Crystal & Symmetry & Method & E$_f$ [eV/atom] \\
\hline
Pd$_5$Hg$_4$ & I4/mmm, #139 & MACE-MPA-0 (machine-learned potential) & -0.1 \\
Sr2CaPdAl3Ge2 & Amm2 & DFT-PBEsol & -0.6 \\